Calculated properties

## initially bare W(110) after adding 14.2 O per nm², one impact of a neutral 25 eV Ar atom, polar angle 0°, aim 0.1 Å from highest W, trajectory clearing an O at 1.2 Å above the top by 1.59 Å and an O at 1.2 Å above the top by 1.61 Å, T_slab = 0 K
r2SCAN molecular dynamics results
remark: one trajectory, not a mean
end-of-run kinetic energy of the non-escaping atoms at t = 336 fs: 6.97 eV
ΔE_pot(t_end = 336 fs): 7.24 eV
energy dissipated by the damping representing the surrounding solid by the end of the 336 fs run: 2.45 eV

## heavily doped CdTe (F-43m) with 6.25% substitution of Cd by Li ([Li] = 9.0×10²⁰ cm⁻³), ordered neutral dopants, r2SCAN+rVV10 lattice parameters of the pristine host, spin-orbit coupling neglected
TASK on r2SCAN geometries results
remark: not checked against measurements
hole Fermi energy (Ev − EF) with the acceptors replaced by host atoms and their holes compensated by jellium: 0.198 eV

## amorphous Ga-Zn mixed oxide with a molar Ga-to-Zn ratio of 1:2, O atom (bonded to 2 Ga and 2 Zn; to 1 Ga and 2 Zn without the defect; 2.61 Å from the defect) at interstitial H (charge -1; as H on metal; nearest metals Zn at 1.7 Å, Ga at 1.7 Å, Zn at 2.7 Å, Zn at 3.0 Å and Zn at 3.1 Å)
r²SCAN results
remark: such values missed their lab check; a learned potential made the glass; usually not the lowest form at this charge
¹⁷O quadrupole coupling C_Q (eQV_zz/h): 0.84 MHz
EFG asymmetry parameter η: 0.84

## amorphous In-Ga mixed oxide with a molar In-to-Ga ratio of 3:1, O atom (bonded to 4 In; 3.99 Å from the defect) at an O vacancy holding one H (charge +1; as H on metal; the missing O was bonded to 4 In; nearest metals In at 2.2 Å, In at 2.4 Å, In at 2.6 Å, In at 2.7 Å and Ga at 2.9 Å)
r²SCAN results
remark: such values missed their lab check; a learned potential made the glass
¹⁷O quadrupole coupling C_Q (eQV_zz/h): -2.87 MHz
EFG asymmetry parameter η: 0.52

## Ta_3 on clean NiSi(010) (space group Pnma, b shortest), lowest-energy isomer located, incl. any surface reaction
r2SCAN+rVV10 results
remark: this method missed its lab check; may include a change of the surface itself; it reacts with the surface, and a lower structure may well be missing; the thin slab distorts; the surface is metastable, as it has a lower form
Eb = [n E_adatom/slab − E_cluster/slab − (n − 1) E_slab]/n: 0.30 eV

## gaseous Rh(PH3), name: (phosphine)rhodium
G0W0@ωB97X-D3(BJ)//ωB97X-D3(BJ) results
remark: not checked against measurements
ionisation energy of occupied level 7, counted from the highest, degenerate levels grouped: 13.7 eV
ionisation energy of occupied level 8, counted from the highest, degenerate levels grouped: 20.9 eV

## interstitial H near the amorphous SiO₂/β-Ga₂O₃(2̄01) interface, d = 1.6 Å from interface 2 into a-SiO₂, bonding: 1 O (q = +1), 1 Ga (q = -1)
HISS results
remark: one site in one model; a metastable level in HSE06; the H stays a proton, with its electrons on the stack's own atoms; the same calculation in HSE06 missed its lab check
E(0/-1) − EV(β-Ga₂O₃): 2.55 eV

## bare Mo(110), band of the antisymmetric deformation of CH3 bonded to Si (2 modes per cell) at the reacting site before the step F* + SiMe3* → SiMe3F (earlier: SiMe3F dissociates at its bond to F), 1.1 nm² cell
PBEsol results
remark: such values missed their lab check in r2SCAN+rVV10
intensity-weighted centroid of the harmonic frequencies: 1370 cm^-1

## single Al adatom at an A-type step on Al(111) with Cu in every other edge site
transition-state theory on RPBE with r2SCAN+rVV10's prefactor results
remark: the same calculation in r2SCAN+rVV10 missed its lab check on barriers; the added element's arrangement is assumed; only a scale, as the barrier is under 3 kT
single-path rate of terrace migration by hopping at 25 °C: 3.6e+11 s⁻¹
single-path rate of terrace migration by hopping at 100 °C: 5.6e+11 s⁻¹
single-path rate of terrace migration by hopping at 250 °C: 9.3e+11 s⁻¹
single-path rate of terrace migration by hopping at 400 °C: 1.2e+12 s⁻¹

## unpassivated Ge(100) reconstructed into asymmetric dimers with p(2×2) periodicity, band of the antisymmetric C-H stretch of CH2 bonded to C and N (the higher in wavenumber of 2 such; 2 modes per cell) at the reacting site after the step Hf(NEtMe)4 → Hf(NEtMe)3* + NEtMe*, 1.3 nm² surface cell
r2SCAN+rVV10 results
remark: the product may have lower forms
intensity-weighted centroid of the harmonic frequencies: 3011 cm^-1
anharmonic wavenumber estimated from a Morse potential: 2876 cm^-1
harmonic frequency with H replaced by D: 2233 cm^-1

## free-standing (110) film of 10 cation layers cut from zinc blende (F-43m) ZnO, indexed with a = 4.5 Å, b = 4.5 Å, c = 4.5 Å, (2×2) slab, each surface with 6 adsorbed H₂O per 58 Å²
LDA on r2SCAN+rVV10 geometries results
remark: not checked against measurements
excess energy over bulk wurtzite (space group P63mc) and isolated H₂O at 0 K: -186.6 meV per cation
parent bulk energy referenced to wurtzite (P63mc): 13.2 meV per cation

## adlayer of acac on Al/Cu-terminated η2-CuAl(001) (axes b < c < a), 1.23 nm² cell, acac: acetylacetonate
r2SCAN+rVV10//rev-vdW-DF2 results
remark: not checked against measurements; the surface itself rearranges; at best metastable in rev-vdW-DF2; the program warned about an electronic state; may be far too high, as forms that rebuild the surface were set aside
average formation energy ΔE_form per adsorbed species at 4.9 adsorbates/nm², with gaseous CH₄, H₂O and H₂ as references: 5.03 eV

## P42/nmc ZrO₂ with Se replacing 3.12% of the anions, relaxed lattice, Zr₃₂O₆₂Se₂ simulation cell
r2SCAN+rVV10 results
remark: this method missed its lab check; the tetragonal cell is distorted, and is tetragonal only on average; the cell is held, and may deform if free
mean static dielectric constant at fixed strain: 49.4
smallest eigenvalue of the static εr tensor at zero strain change: 20.9
intermediate principal static κ at fixed strain: 49.5
largest principal low-frequency dielectric constant, clamped (fixed strain): 77.8

## clean Ru(0001), C atom (bonded to H and C, and to 3 Ru of the surface) of intact adsorbed dicobalt hexacarbonyl tert-butylacetylene, surface coverage 0.63 nm⁻²
r2SCAN+rVV10 results
remark: partly dissociated, with a bond stretched by over 18%
C–H bond length: 1.18 Å
bond length d(C-C): 1.43 Å
shortest C–Ru bond length to the surface: 2.07 Å
C-Ru bond length to surface (max): 2.26 Å
z − z(top heavy atom of the adsorbate-free surface): 1.6 Å

## C in place of Si close to the boundary between the SiO₂ film and the 4H-SiC(112̄0) substrate, interface 1, site 0.9 Å inside 4H-SiC, with 3 C and 1 O nearest neighbours bonded
HSE06 results
remark: one site in one model; this method missed its lab check
C1̄3 Fermi-contact coupling constant of the atom with the highest spin density, charge state -1: 108.9 MHz

## the reaction CH3CH2OH* → CH3CHOH* + H* on Ir(111) precovered with 2.5 Me-amd per nm², 1.61 nm² cell, Me-amd: N,N'-dimethylacetamidinate
optB88-vdW//rev-vdW-DF2 results
remark: the same calculation in rev-vdW-DF2 missed its lab check on clean surfaces' barriers; any barrier to entering the layer is left out
energy of the activated complex relative to the reactant in the gas phase: 0.02 eV

## BN [F-43m], C on N's site next to C on N's site, charge +1, spin 1/2, about C2v symmetry, nucleus: B with 2 N at 1.51 Å and 2 C at 1.59 Å, 1.59 Å from the atom with the most spin
HSE06 results
remark: in a test radical the isotropic part was over 25% off the all-electron value
boron-11 hyperfine tensor eigenvalue closest to zero: -3.66 MHz
intermediate-magnitude principal value of A(¹¹B): -7.80 MHz
principal ¹¹B hyperfine coupling constant with the largest absolute value: -12.0 MHz
core-polarization contribution to the ¹¹B isotropic hyperfine coupling constant: 3.58 MHz

## amorphous In-Ga oxide (In:Ga = 1:5), O atom (neighbours Ga at 1.90 Å (which has 4 O), Ga at 1.98 Å (4 O), Ga at 2.01 Å (4 O); 1.87 Å from the defect) at an O vacancy (charge +2; the missing O was bonded to 3 Ga; nearest metals Ga at 1.8 Å, Ga at 1.9 Å, Ga at 3.3 Å, Ga at 3.5 Å and Ga at 3.6 Å), 1 eV broadening, energy scale calibrated to ZnO's measured peak
LAK with a full core hole on r2SCAN geometries results
remark: such values missed their lab check; a learned potential made the glass; includes a lasting rearrangement of the glass
oxygen K-edge XAS onset (0.25 Mb cross-section threshold): 532.20 eV
centroid energy of the O K-edge absorption spectrum between 528 and 548 eV: 538.57 eV
position of the 1st of 5 absorption peaks at the O K edge: 533.2 eV
position of the 2nd of 5 oxygen K-edge absorption peaks: 537.2 eV
energy of the 3rd of 5 peaks in the O K-edge XAS spectrum: 542.1 eV
O K-edge XANES peak energy (peak 4 of 5): 544.1 eV

## antipolar orthorhombic (Pbca) HfO2 with Be on 3.12% of the cation sites and compensating vacancies on 1.56% of the O sites, clamped to the polar phase's (111) plane at +2% biaxial strain, in its own lowest orientation, one quasi-random Hf31BeO63 cell
LDA results
remark: not checked against measurements
ΔE relative to the polar Pca2_1 film: 1.6 meV per formula unit

## Ru on an Al site at the Al-terminated θ-CuAl₂(001)/Ta-terminated WC-type TaN(0001) coincidence interface, most open Al site substituted (one solute per 1.08 nm²), 3:15 commensurate cells, misorientation 15°, TaN strains 0.1% and -3.7%
r²SCAN results
remark: not checked against measurements; an idealized interface, with no sites tried inside the TaN
energy of the segregated solute minus that of the solute on a substitutional site in bulk CuAl₂: -0.36 eV

## MoP (molybdenum phosphide) [P6̄m2], Cl interstitial (Clᵢ), Cl incorporated from HCl with loss of H₂, at its preferred site coordinated to 3 Mo and 6 P
r²SCAN results
remark: not checked against measurements
heat of solution without zero-point correction: 7.39 eV
solution energy E_sol including zero-point energy: 7.42 eV

## amorphous InGaZnO₄ with 6.9 OH/nm², band of the rock of CH3 bonded to Sn (the lower in wavenumber of 2 such; 2 modes per cell) at the reacting site after the step O-SnMe3* + H2O → O-SnMe2(OH)* + CH4 (earlier: SnMe4 binds at O-H and loses Me as CH4), 1.2 nm² surface cell
r2SCAN+rVV10 results
remark: such values missed their lab check in r2SCAN+rVV10; one small patch, and a learned potential made the glass; the product may have lower forms
harmonic wave number of the lowest-energy mode in the band: 746 cm^-1
harmonic frequency ω of the band's highest-frequency mode: 761 cm^-1

## InAl3As4 [P-43m], Cl on As's site, an ordered alloy
G0W0 from r2SCAN + r2SCAN relaxation energies results
remark: not converged with the cell's size; not checked against measurements
(0/+2) defect level above the top of the valence band: 1.27 eV

## m-zirconia, C-Ga pair (C_O–Ga_Zr), charge +2, spin 1/2, on the O site with 3 Zr at a mean 2.09 Å, about C1 symmetry, nucleus: Zr with 7 O at 2.05 to 2.30 Å, 3.47 Å from the atom with the most spin
r2SCAN on HSE06 geometries results
quadrupole interaction constant eQV_zz/h for zirconium-91: -43.4 MHz
spin density integrated over the atom's Voronoi cell: 0.013 electrons

## polar orthorhombic HfO₂ (space group Pca2_1) with 3.12% of the cations replaced by Al and 1.56% of the anions replaced by H, stress-free, one SQS (Hf₃₁AlO₆₃H), homogeneous switching, polar layers become spacers and spacers become polar
HSE06 on r2SCAN+rVV10 geometries results
remark: not checked against measurements; may be too low, as this method's own top may lie elsewhere; another path to the same state is lower
switching barrier Eb: 51.4 meV per formula unit

## Si₂H₆ on Si-terminated NiSi₂(111) with 8.7 Cl atoms per nm² preadsorbed, supercell area of 1.15 nm²
rev-vdW-DF2 results
remark: this method missed its lab check on clean surfaces; the surface itself rearranges
adsorbate binding energy (negative = attractive): -0.26 eV
ΔE_ads relative to the clean surface (positive = weaker adsorption): 0.10 eV

## wurtzite aluminum nitride [P6₃mc], Ca-Hf pair (Ca_Al–Hf_Al), charge +1, spin 1/2, about C1 symmetry, nucleus: Al with 4 N at 1.85 to 1.90 Å, 1.9 Å from the atom with the most spin, the lower in isotropic coupling's size of 2 such
PBEsol on HSE06 geometries results
remark: the isotropic part lacks core polarization
²⁷Al Fermi contact coupling A_iso: -18.5 MHz
²⁷Al dipolar hyperfine coupling b (A∥ = a_iso + 2b): 0.46 MHz

## AbbA BccB stacking configuration of a parallel GaSe bilayer, under +4% biaxial strain, stacking listed bottom to top, anions in uppercase
r2SCAN+rVV10 results
remark: not checked against measurements
vacuum-aligned VBM (upper-side vacuum as zero, at 0.15 of the Γ-to-K path): -5.605 eV
proportion of the valence-band-edge state localised in layer 1 from the bottom: 50 %
proportion of the valence-band-edge state localised in layer 2 from the bottom: 50 %
Γ-point CB edge position vs. top vacuum level: -4.468 eV
layer-projected weight of the conduction band minimum (CBM) on layer 1 from the bottom: 49 %
layer-projected weight of the conduction band minimum (CBM) on layer 2 from the bottom: 51 %

## alpha-quartz SiO2 [P3221], C on Si's site next to Hf on Si's site, charge +1, spin 1/2, about C1 symmetry, nucleus: O with 2 Si at 1.60 to 1.62 Å, 2.52 Å from the atom with the most spin
HSE06 results
isotropic ¹⁷O hyperfine constant A_iso: -2.45 MHz
¹⁷O dipolar hyperfine coupling T (A∥ = a_iso + 2T): -11.6 MHz
¹⁷O NQCC: -4.93 MHz
EFG asymmetry parameter η: 0.53
spin density integrated over the atom's Voronoi cell: 0.060 electrons
l = 0 projected spin population in the atom's PAW sphere: 0.001 electrons

## cubic diamond (Fd-3m) with 3.12% substitution of C by As (dopant density 5.5×10²¹ cm⁻³), without spin-orbit coupling, periodic arrangement of neutral dopant atoms, undoped bulk r2SCAN cell dimensions
HSE06 on r2SCAN geometries results
remark: not checked against measurements
ΔEV on doping (host-core aligned): 0.006 eV
valence-band-edge spectral weight after doping: 95 %
As-projected weight of the valence-band edge: 5.0 %
ΔE_CBM (doped minus undoped, host cores aligned): -0.471 eV
conduction-band-edge spectral weight after doping: 95 %
arsenic character of the conduction band edge: 15 %

## oxygen vacancy with added hydrogen near the interface between HfO₂ and (001) silicon, 2.7 Å into amorphous HfO₂ from interface 1, the upper Si(001) face against HfO₂
HSE06 results
remark: one site in one model; a nearby site is lower; a lower state of another sort isn't counted; a lower structure may be missing; not checked against measurements
energy required to remove H as a free atom with EF at the center of the Si bandgap: 2.53 eV
binding energy Eb with respect to a free H atom (EF at the Si CBM, Eb > 0 if bound): 3.10 eV

## the reaction Pt(CH2CHCH2)* + H* → Pt* + CH3CHCH2* on Pt(111)
harmonic transition-state theory on rev-vdW-DF2 results
remark: this method missed its lab check on barriers; the saddle is only one stage's, and another may be higher; DFT didn't follow the whole path
log10 of the forward rate constant in s⁻¹ at 200 °C, per site at unit coverages: 2.5
log10 of the forward rate constant in s⁻¹ at 300 °C, per site at unit coverages: 4.3
log10 of the forward rate constant in s⁻¹ at 400 °C, per site at unit coverages: 5.6
common logarithm of the rate constant of the back reaction in s⁻¹ per site, at 300 °C and unit coverages: 9.6